Simulation summary

We ran r2SCAN+U+rVV10 on vacancy-ordered double perovskite CrCs2I6 in Fm-3m and found that its N(E_F) is 0.87 per eV per atom.
When Au2Pd2Pt in C2/m is calculated with r2SCAN meta-GGA, the N(E_F) is 0.99 per eV per atom.
When Au5CrPd6 in P2/m is calculated with r2SCAN meta-GGA, the N(E_F) is 0.72 per eV per atom.
We ran r2SCAN meta-GGA on B3Fe5 in I4/mcm and found that its N(E_F) is 0.46 per eV per atom.
When Ba7Al4Sn9 in Fmm2 is calculated with r2SCAN meta-GGA, the N(E_F) is 0.40 per eV per atom.
We ran r2SCAN meta-GGA on AgHf2NTi in P4/mmm and found that its N(E_F) is 0.37 per eV per atom.
We ran r2SCAN meta-GGA on Ba5Sr2Nb3O15 in I4 and found that its N(E_F) is 0.38 per eV per atom.
We ran r2SCAN meta-GGA on Ca5Mg3 in P4/mmm and found that its N(E_F) is 0.90 per eV per atom.
We ran r2SCAN+rVV10 on Bi5La2Rh3 in Cmc2_1 and found that its N(E_F) is 0.39 per eV per atom.
When Ni2SbSnTi2 in R3m is calculated with r2SCAN meta-GGA, the N(E_F) is 0.57 per eV per atom.
We ran r2SCAN+U on CuO4Ru in P2_1/c and found that its N(E_F) is 0.23 per eV per atom.
We ran r2SCAN meta-GGA on Ti2W5 in R-3m and found that its N(E_F) is 0.77 per eV per atom.